First-principles data

Crystal	Space group	Case	Functional	Remark	Result
B19 IrMo	-	+2% biaxial strain in the (001) plane, other dimensions held	LDA	-	density of states N(E) averaged over approximately EF ± 0.2 eV 0.694 states/eV per atom; mean carrier speed at the Fermi energy 5.597 10⁵ m/s
TaRuNiCu	Pmmm	-2.4% biaxial strain in the (001) plane, other dimensions held	MS0	-	density of states N(E) averaged over approximately EF ± 0.2 eV 0.199 states/eV per atom; mean carrier speed at the Fermi energy 4.244 10⁵ m/s; strain energy 31.55 meV/atom; average of the two in-plane principal stresses (tension taken as positive) -16.82 GPa
Zn2Ni3Ba	P6/mmm	-	PBEsol+DMFT	-	long-time d-shell moment in the paramagnet (maximum over sites) 0.049 μ_B; largest instantaneous d-shell magnetic moment 0.912 μ_B; quasiparticle mass enhancement 1.280
RhMgNaH6	F-43m	-	AM05	-	C44 33.35 GPa; VRH Poisson's ratio 0.229; longitudinal wave speed cL in a polycrystal 5.408 km/s; isotropic aggregate VS 3.205 km/s; elastic Debye temperature θD 514.4 K
Pb3SiGe4	R3m	-	GGA-PBEsol	-	formation energy 0.23 eV atom⁻¹
RbAg2PS4	I-42m	-	r2SCAN+SOC	-	CBM effective mass 0.26 mₑ
SnTi2	P63/mmc	at 4 GPa	PET-MAD-S 1.6 (machine-learned potential)	without LO-TO splitting	ω_max(Γ) 283 1/cm
tellurium trioxide (TeO3)	R-3c	-4.5% biaxial strain in the (11-20) plane	PBEsol+D3(BJ)	-	min. optical phonon freq. at Γ (imag. as negative) 192.6 1/cm; one-third of the trace of the high-frequency dielectric tensor 5.039; isotropically averaged refractive index n(λ → ∞) 2.245
AlGa2BP4	Amm2	-1.5% uniaxial strain along [010]	r2SCAN+D4	doubtful	one-third of the trace of the high-frequency dielectric tensor 9.236; isotropically averaged refractive index n(λ → ∞) 3.039
Al2GaNiAg2Ti3	Amm2	-	SevenNet-0 (machine-learned potential)	doubtful: it relaxed to a cell whose proportions differ from the given one's by over 8%; without LO-TO splitting	ω_max(Γ) 299 1/cm
Al3B2P3As2	R3m	-	LDA	-	computed Eg^dir 0.571 eV
magnesium polonide (MgPo)	F-43m	-	OFR2	-	formation energy -0.65 eV atom⁻¹
MoTa3	Fm-3m	-	r²SCAN	-	volume 17.3 A^3/atom
Sr2Rh3Zn	R-3m	on the lattice of La2Rh3Zn	r²SCAN	-	c-axis resistivity scaling figure of merit (ρ0λ) 83.39 10⁻¹⁶ Ω m²
V2AgCuO6	R3	-	PBEsol+U	doubtful	CBM effective mass 2.70 mₑ
Au2RbCs5Br4	C2	-	GGA-PBEsol	-	formation energy -1.30 eV atom⁻¹